Simulation summary

Within DFT-HSE06, a (110)-oriented surface of CdPo (cadmium polonide) (space group F4̄3m) (9.5 Å slab) is found to have a theoretical minimum direct band gap of 1.358 eV.